| compound | functional | remark | shortest Ni-Ni contact [Å] | smallest distance between an nickel atom and any silicon atom [Å] | shortest Si-Si contact [Å] |
|---|---|---|---|---|---|
| Σ67 (337)[1-10] symmetric tilt grain boundary in fluorite NiSi2 | r2SCAN meta-GGA | a lower structure may exist; may depend on the cell's size | 2.51 | 2.23 | 2.33 |